Computed values

We ran rev-vdW-DF2 on Z-phase TaCrN (P4/nmm) and found that its volume is 11.1 A^3/atom. We ran MACE-MPA-0 (machine-learned potential) on LaYInZn (F-43m) and found that its volume is 27.1 A^3/atom.